ZrTi₂AgN (P4/mmm, No. 123) by PBEsol → lowest optical phonon at the zone centre (negative if imaginary) 120.2 cm⁻¹
Pd3CuNi2In6 (R-3), on the lattice of Pd3CuAu2In6 by HSE06 → calculated band gap 0.00 eV